Computed values

With r²SCAN+rVV10, we obtain for the (10-10) facet of Ba3N (barium nitride) [P63/mcm] (Ba-terminated, with BaN beneath) a shift of the outer Ba atoms toward the vacuum, relative to the slab midplane of 0.00 angstrom.
Calculations on the (10-110) facet of MgTiN2 (magnesium titanium nitride) [R-3m] (N-terminated, with MgTi beneath, from the bulk band edges) with DFT-HSE06 yield a conduction band minimum below the vacuum level of 3.39 eV.
Calculations on Cu2BeSiS4(101) surface [I-42m] (terminated by a half layer of Be, with S beneath, from the bulk band edges) with DFT-r2SCAN yield an E_vac − E_VBM of 5.70 eV.
Calculations on a vacancy–C defect pair (VB–CN) in h-BN with DFT-HSE06 (remark: C_N–v_B(-3) may not be converged; C_N–v_B can rearrange into a lower defect; v_B(-3) may not be converged; v_B can rearrange into a lower defect) yield an E_b (positive = bound) for Fermi energy at the conduction band edge of -1.74 eV.
Calculations on Ni5SnS2 (nickel tin sulfide) [I4/mmm] with r²SCAN+rVV10 yield an E_exf of 29.4 meV/Å^2, an energy per atom required to isolate a layer from the bulk of 49 meV/atom, a monolayer density of states at the Fermi level of 0.40 per eV per atom, a work function W of the 2D sheet of 5.32 eV and an out-of-plane distance between a layer's outermost nuclei of 6.21 angstrom.
Calculations on the (100) facet of BaMnF4 (barium manganese fluoride) [Cmc21] (BaMnF4-terminated, with BaMnF4 beneath) with r²SCAN+U yield a height of occupied surface states above the valence-band maximum (VBM) of 0.18 eV, an onset of empty surface states below the bulk CB edge of 0.15 eV and an isotropic part of the surface stress tensor (positive for tension) of 0.6 N/m.
Calculations on a Ti-on-Ta substitution (TiTa) in natrotantite (Na2Ta4O11) (lattice site 18e (0.36, 0, 0.25), growth environment where the defect forms most readily) with r²SCAN with HSE06 band edges yield a defect formation energy E^f for a mid-gap Fermi level of 0.35 eV.
Calculations on C5H10ErNO8(001) surface [P21] (terminated by HO (out of CHO), with H, C (out of CHO) and H beneath, from the bulk band edges) with r²SCAN+rVV10 (remark: 4f levels left out) yield a conduction band minimum below the vacuum level of 1.93 eV.
With DFT-r2SCAN, we obtain for intermetallic TbCu4Ag(110) surface [F-43m] (terminated by a half layer of Cu, with TbCu2Ag beneath) an isotropic part of the surface stress tensor (positive for tension) of 1.0 N/m.
With DFT-HSE06, we obtain for a La-on-Ba substitution (LaBa) in Ba3In2O6 (barium indium oxide) [I4/mmm] (site 2a: 0 0 0) a (+/0) defect level above the top of the valence band of 2.09 eV and a (+/0) defect level below the bottom of the conduction band of 0.01 eV.
Calculations on the (11-20) facet of Mn2Co4GaSi (manganese cobalt gallium silicide) [R-3m] (Mn2Co4GaSi-terminated, with Mn2Co4GaSi beneath) with DFT-r2SCAN yield an atom-projected moment m of the Co atoms closest to the surface of 1.44 μB and an atom-projected moment m of the Mn atoms closest to the surface of 3.53 μB.
Calculations on antisite Ge on the Cd sublattice (GeCd) in Cd2GeSiAs4 [I-4] (site 2a: 0 0 0) with r²SCAN+rVV10 with HSE06 band edges yield a spectral width of the emission at room temperature (e⁻ capture, initial q = +2) of 0.22 eV.
With r²SCAN+rVV10 with HSE06 band edges, we obtain for a vacancy on the H sublattice (VH) in C17H17O5P [P21] (site 2a: 0.45 0.4 0.39) (remark: further charges may be stable) a no. of unpaired e⁻ (charge 0) of 1.
With DFT-r2SCAN, we obtain for L12 LuAl3(110) surface (LuAl-terminated, with 2 Al beneath and, on the other side, terminated by 2 Al, with LuAl beneath) a mean surface excess energy per unit area of 1.56 J m⁻² and an isotropic part of the mean tensile surface stress of 1.1 N/m.
With DFT-r2SCAN, we obtain for a dilute As solute in α-MoSi2 [I4/mmm] (remark: it replaces Si; with a chemical potential of -0.55 eV for the replaced atom) a ΔH_sol (elemental solute reference) of 0.45 eV.
With DFT-r2SCAN, we obtain for the (311) surface of α-MnSe [Fm-3m] (ending in half a plane of Se over Mn) an isotropic part of the surface stress tensor (positive for tension) of 0.7 N/m.
Calculations on the (11-21) surface of TmMgGa [P-62m] (ending in 2 Ga over 2 Tm and, on the other side, ending in MgGa over Tm) with DFT-r2SCAN yield a mean surface excess energy per unit area of 1.24 J m⁻² and an isotropic part of the mean tensile surface stress of 0.6 N/m.
Calculations on a Fe-on-Mg substitution (FeMg) in intermetallic CaMg2Bi2 [P-3m1] with r²SCAN+rVV10 with HSE06 band edges yield a full width at half maximum of the emission band at room temperature for hole capture at charge -1 of 0.24 eV.
With DFT-HSE06, we obtain for the (100) surface of Ba2CaTeO6 [Fm-3m] (ending in CaTeO4 over O, from the bulk band edges) an E_vac − E_VBM of 6.32 eV.
Calculations on a W–Ca defect pair (WHf–CaHf) in m-HfO2 with DFT-HSE06 yield a μ_spin(q = 0) of 0 μB, a μ_spin(q = -1) of 1 μB, a μ_spin(q = -2) of 2 μB and a μ_spin(q = -3) of 3 μB.
Calculations on a Li-on-Zn substitution (LiZn) in MgZnSe2 (magnesium zinc selenide) [Pmn21] with DD-RSH-CAM (remark: further charges may be stable) yield a (0/-) defect level above the top of the valence band of 0.54 eV and a (0/-) defect level below the bottom of the conduction band of 3.27 eV.
With DFT-HSE06, we obtain for Si vacancy in diamond cubic Si [Fd-3m] (remark: shallow levels aren't counted) a highest stable charge state of 2 e.
Calculations on Ba4P2O(010) surface [Cmce] (Ba-terminated, with P beneath) with r²SCAN+rVV10 yield a height of occupied surface states above the valence-band maximum (VBM) of 0.32 eV and an isotropic part of the surface stress tensor (positive for tension) of 0.9 N/m.
Calculations on the (010) surface of Ca4Ti4O11 [P1] (ending in O over Ca and, on the other side, ending in 2 O over CaO) with DFT-r2SCAN yield a mean surface excess energy per unit area of 1.09 J m⁻² and an isotropic part of the mean tensile surface stress of 0.2 N/m.
With DFT-HSE06, we obtain for an Y–N defect pair (YHf–NO) in hafnon (HfSiO4) (remark: N_O–Y_Hf(+4) may not be converged; the host may rearrange around N_O–Y_Hf(+1); the host may rearrange around N_O–Y_Hf(+4)) a (4+/+) defect level above the top of the valence band of 1.24 eV and a (4+/+) defect level below the bottom of the conduction band of 6.00 eV.
With r²SCAN+U, we obtain for the (110) facet of ZnV3O8 (zinc vanadium oxide) [Iba2] (O-terminated, with O and 2 O beneath) an isotropic part of the surface stress tensor (positive for tension) of 3.6 N/m.
With DFT-r2SCAN, we obtain for intermetallic Zr2RuAl3(10-11) surface [P63/mmc] (terminated by 2 Al, with Zr beneath) an E_vac − E_F of 4.04 eV.
With DFT-HSE06, we obtain for O vacancy in NaCa2Si3O8(OH) [P-1] (site 2i at 0.04 0.99 0.19) (remark: further charges may be stable) a (2+/0) defect level above the top of the valence band of 2.71 eV and a (2+/0) defect level below the bottom of the conduction band of 4.05 eV.
Calculations on the (10-12) facet of MgZnS2 (magnesium zinc sulfide) [P3m1] (terminated by a half layer of Mg, with S beneath) with DFT-r2SCAN yield a mean surface excess energy per unit area of 0.78 J m⁻², a height of occupied surface states above the valence-band maximum (VBM) of 0.70 eV and an isotropic part of the mean tensile surface stress of 0.3 N/m.
With DFT-r2SCAN, we obtain for chalcopyrite ZnSiN2(102) surface (N-terminated, with Zn2Si2N2 beneath) a height of occupied surface states above the valence-band maximum (VBM) of 1.11 eV, an onset of empty surface states below the bulk CB edge of 0.59 eV and an isotropic part of the surface stress tensor (positive for tension) of -1.0 N/m.
Calculations on a vacancy on the P sublattice (VP) in AgIn3P2Se2 [P-4m2] with DD-RSH-CAM (remark: further charges may be stable) yield a (+/-) defect level above the top of the valence band of 0.84 eV and a (+/-) defect level below the bottom of the conduction band of 0.31 eV.
With DFT-HSE06, we obtain for the (001) surface of Na2TiGeO5 [P4/nmm] (ending in half a plane of Na over O, from the bulk band edges) an E_vac − E_VBM of 4.45 eV.